Simulation summary

Q: What does r2SCAN meta-GGA give for a Ca$_{Mo}$ center in molybdenum monocarbide (MoC) [P-6m2]?
A: The Bader charge of Ca is 1.22 e, the magnetic moment of Ca is 0.11 μB, the relaxation volume is 7.3 Å³, the shortest Ca-C distance is 2.35 Å and the shortest Ca-Mo distance is 2.83 Å.